DFT results

| Compound | Symmetry | Functional | Remark | Result |
|---|---|---|---|---|
| Ti7W5 | Cmmm | EAM (force field) | - | polycrystalline shear modulus in the Voigt-Reuss-Hill approximation 80.40 GPa; polycrystalline Young's modulus (Hill) 209.7 GPa; Poisson's ratio from the Hill-averaged bulk and shear moduli 0.304; polycrystalline P-wave velocity 5.259 km/s; polycrystalline transverse sound velocity 2.789 km/s; Debye temperature ΘD from the average sound velocity 362.4 K |
| C₅H₉NSe₃S | P1 | MACE-MPA-0+D3(BJ) (machine-learned potential) | - | polycrystalline shear modulus in the Voigt-Reuss-Hill approximation 2.50 GPa; polycrystalline Young's modulus (Hill) 6.89 GPa; Poisson's ratio from the Hill-averaged bulk and shear moduli 0.379 |
| CoPdPt | Imm2 | MACE-MPA-0 (machine-learned potential) | - | polycrystalline shear modulus in the Voigt-Reuss-Hill approximation 73.63 GPa; polycrystalline Young's modulus (Hill) 196.5 GPa; Poisson's ratio from the Hill-averaged bulk and shear moduli 0.334; polycrystalline P-wave velocity 4.592 km/s; polycrystalline transverse sound velocity 2.292 km/s; Debye temperature ΘD from the average sound velocity 315.9 K |
| Cu-Ag compound CuAg₇ | I4/mmm | SevenNet-0 (machine-learned potential) | doubtful | polycrystalline shear modulus in the Voigt-Reuss-Hill approximation 16.77 GPa; polycrystalline Young's modulus (Hill) 47.48 GPa; elastic stiffness c11 107.9 GPa; elastic stiffness c12 85.89 GPa; elastic stiffness c44 22.27 GPa; highest Gamma-point phonon wavenumber of the calculated cell 172.8 cm-1 |